With PBE, we obtain for silver sulfide (Ag₂S) [#224] a lattice constant a of 5.443 Å, a volumetric mass density of 5.104 g/cm3, a ⟨dNN⟩ of 2.357 Å and a mean separation ⟨d⟩ between sulfur and its 4 closest neighbors of 2.357 Å. As measured, Ag2S (P21/c) has a density of 7317 kg/m³ (298 K).